Simulation summary

bare (0001) face of ruthenium, tricarbonyl(trimethylenemethane)ruthenium adsorbed on a full inhibitor layer of butanoic acid (bound by nPrCOOH → C4H7O2* + ½ H2; 6.3 per nm²), 1.57 nm² supercell by r2SCAN+rVV10 -> d_min(O_molecule–H_inhibitor) 2.64 angstrom, h(Ru) of the precursor above the uppermost heavy atom of the unperturbed layer 3.8 angstrom, net charge of the adsorbed molecule by Bader charge analysis -0.01 e
AlN(0001), with NH2 on three in four of the top Al atoms and NH3 on the rest, carrying the product of Ru(chd)(CO)3 → Ru(chd)(CO)2* + CO, reaction Ru(chd)(CO)2* + H2 → Ru(chd)(CO)2(H2) (which leaves the surface), 1.00 nm² cell by HSE06-D3(BJ)//r2SCAN+rVV10 (remark: not checked against measurements; a barrierless path may exist; the polar slab has an unscreened field; the surface rearranged as it relaxed) -> E_TS − E_IS, with the adsorbed state as initial state (IS) 0.46 eV, saddle-point energy relative to the isolated reactants 0.20 eV
amorphous SiO2 with 4.1 OH per nm², TiBr4 adsorbed on a full inhibitor layer of (dimethylamino)trimethylsilane (bound by SiMe3(NMe2) + H* → SiC3H9* + C2H7N; 2.8 per nm²), less one molecule per cell,, 1.45 nm² cell by transition-state theory on HSE06-D3(BJ)//r2SCAN+rVV10 (remark: not checked against measurements; one patch of a glass that a learned potential made; the slab has a lower form; with estimated vibrations) -> log10 of the first-order rate constant for molecular desorption in s⁻¹ at 250 °C 11.1, log10 of the first-order rate constant for molecular desorption in s⁻¹ at 400 °C 12.4, log10 of the first-order rate constant for molecular desorption in s⁻¹ at 550 °C 13.2
bare (110) face of tungsten, Hf(NO3)4 adsorbed on a full inhibitor layer of butanethiol (bound by BuSH → C4H9S* + ½ H2; 6.1 per nm²), 1.48 nm² supercell by transition-state theory on r2SCAN+rVV10 (remark: not checked against measurements; the adsorbed precursor is ionized, so this holds only at about one per cell; with estimated vibrations) -> Arrhenius activation energy of molecular desorption at 250 °C 0.74 eV, log10 of the frequency factor for molecular desorption in s⁻¹ at 250 °C 17.7, log10 of the first-order rate constant for molecular desorption in s⁻¹ at 150 °C 8.8, log10 of the first-order rate constant for molecular desorption in s⁻¹ at 250 °C 10.5, log10 of the first-order rate constant for molecular desorption in s⁻¹ at 350 °C 11.7
amorphous HfO₂ with 6.7 OH/nm², reaction O-H* + ZnEt2 → O-ZnEt* + C2H6 (ZnEt2 = diethylzinc) at a full inhibitor layer of (dimethylamino)trimethylsilane (bound by SiMe3(NMe2) + H* → SiC3H9* + C2H7N; 2.5 per nm²), less one molecule per cell,, 1.19 nm² supercell by ωB97M-V//r2SCAN+rVV10 (remark: not checked against measurements; one patch of a glass that a learned potential made) -> saddle-point energy relative to the isolated reactants -0.56 eV, E_TS − E_IS, with the adsorbed state as initial state (IS) 0.48 eV, change in transition-state energy on inhibition, inhibited minus uninhibited, most favourable site on each surface -0.29 eV, energy of the adsorbed products relative to the separated reactants -2.26 eV, E(separated products) − E(separated reactants) -1.84 eV
clean TiN(100), Mo(CO)6 adsorbed on a full inhibitor layer of trichloro(propyl)silane (bound by Si(nPr)Cl3 → SiC3H7Cl2* + Cl*; 1.7 per nm²), 1.78 nm² supercell, gas pressure 10 Pa by transition-state theory on r2SCAN+rVV10 (remark: not checked against measurements; with estimated vibrations) -> log₁₀ of the equilibrium fractional surface coverage of the undissociated molecule at 250 °C, reactions excluded -4.0
a-WO₃:OH (4.1 nm⁻², W native-oxide model) after MoOF₄ chemisorption, O-H* + MoOF₄ → O-MoOF₃* + HF, H2 adsorbed, 1.46 nm² supercell, gas pressure 10 Pa by transition-state theory on r2SCAN+rVV10 (remark: not checked against measurements; one patch of a glass that a learned potential made; the precursor's own reaction is doubtful) -> log₁₀ of the equilibrium fractional surface coverage of the undissociated molecule at 250 °C, reactions excluded -7.0
H-terminated Si(110) (one H per top-layer Si atom), reaction Si-H* + RuO4 → Si-(RuO4·H)*, 1.25 nm² supercell by HSE06-D3(BJ)//r2SCAN+rVV10 (remark: r2SCAN+rVV10 missed its lab check on barriers; a lower path may exist; a lower, reacted state exists; an electron probably moves on adsorption) -> E_TS − E_IS, with the adsorbed state as initial state (IS) 0.14 eV
bare (111) face of copper, tris(dimethylamino)silane adsorbed on a full inhibitor layer of butanethiol (bound by BuSH → C4H9S* + ½ H2; 6.1 per nm²), less one molecule per cell,, 1.48 nm² supercell, gas pressure 10 Pa by transition-state theory on rev-vdW-DF2//r2SCAN+rVV10 (remark: not checked against measurements; with estimated vibrations) -> log₁₀ of the equilibrium fractional surface coverage of the undissociated molecule at 250 °C, reactions excluded -11.0
amorphous RuO₂ film on Ru(0001) bearing 3.8 OH/nm² (model of the native oxide on Ru), reaction RuCpEt(CO)2 → Ru(C5H5)Et(CO)* + CO* (RuCpEt(CO)2 = dicarbonyl(cyclopentadienyl)(ethyl)ruthenium), 1.57 nm² supercell by RPBE//r2SCAN+rVV10 (remark: not checked against measurements; its electronic state is in doubt; one patch of a glass that a learned potential made) -> energy of the adsorbed products relative to the separated reactants 1.65 eV
H-passivated 4H-SiC(0001) with one H atom per top-layer Si, reaction Si-H* + MoF6 → Si-F* + MoHF5, 0.98 nm² supercell by r2SCAN+rVV10 (remark: not checked against measurements; on the hexagonally stacked one of this polytype's two terraces) -> energy of the adsorbed products relative to the separated reactants -0.45 eV, E(separated products) − E(separated reactants) -0.08 eV, product desorption energy 0.37 eV
bare Ir(111), reaction C4H9S* → C4H8 + SH* at a full inhibitor layer of butanethiol (bound by BuSH → C4H9S* + ½ H2; 5.7 per nm²), 1.59 nm² cell by transition-state theory on optB88-vdW//r2SCAN+rVV10 (remark: r2SCAN+rVV10 missed its lab check on layers' densities and losses; a structure isn't fully relaxed; with estimated vibrations) -> Arrhenius activation energy for the forward reaction (250 °C) 1.48 eV, 250 °C rate constant in the forward direction, as log10(k/s⁻¹) -1.1, common logarithm of the rate coefficient for the reverse process (per second) at 250 °C 6.0